First-principles data

Calculations on wurtzite Al0.67Sc0.33N with Zn on 8.33% of the cation sites and Ti on 8.33% of the cation sites (stress-free, one quasi-random Al24Sc16Ti4Zn4N48 cell, single domain) with r²SCAN+rVV10 (remark: not checked against measurements) yield a stiffness coefficient C11 of 291 GPa, a stiffness coefficient C12 of 154 GPa, a stiffness coefficient C13 of 136 GPa, a stiffness coefficient C33 of 167 GPa and a stiffness coefficient C44 of 97 GPa.
With DFT-r2SCAN, we obtain for polar orthorhombic (Pca21) Hf<sub>0.5</sub>Zr<sub>0.5</sub>O<sub>2</sub> with Nb on 6.25% of the cation sites and N on 3.12% of the anion sites (cell and ions relaxed to zero stress, single Hf<sub>15</sub>Zr<sub>15</sub>Nb<sub>2</sub>O<sub>62</sub>N<sub>2</sub> SQS cell, single-domain state, 1 along the long axis, 3 along P measured from the fluorite phase) (remark: not checked against measurements) a stiffness coefficient C11 of 352 GPa, a stiffness coefficient C22 of 399 GPa, a stiffness coefficient C33 of 399 GPa, a stiffness coefficient C23 of 130 GPa, a stiffness coefficient C13 of 100 GPa and a stiffness coefficient C12 of 130 GPa.
With DFT-PBEsol, we obtain for La-substituted wurtzite ZnO (cation-site fraction 4.17%) with compensating cation vacancies (cation-site fraction 2.08%) (unstressed single-domain crystal, disorder represented by a single Zn<sub>45</sub>La<sub>2</sub>O<sub>48</sub> quasirandom cell) (remark: not checked against measurements) a stiffness coefficient C11 of 178 GPa, a stiffness coefficient C12 of 108 GPa, a stiffness coefficient C13 of 96 GPa, a stiffness coefficient C33 of 193 GPa and a stiffness coefficient C44 of 33 GPa.
Calculations on wurtzite Al<sub>0.67</sub>Sc<sub>0.33</sub>N with Mg on 6.25% of the cation sites and compensating vacancies on 2.08% of the N sites (unstressed single-domain crystal, disorder represented by a single Al<sub>29</sub>Sc<sub>16</sub>Mg<sub>3</sub>N<sub>47</sub> quasirandom cell) with DFT-PBEsol (remark: not checked against measurements) yield a stiffness coefficient C11 of 269 GPa, a stiffness coefficient C12 of 140 GPa, a stiffness coefficient C13 of 122 GPa, a stiffness coefficient C33 of 157 GPa and a stiffness coefficient C44 of 89 GPa.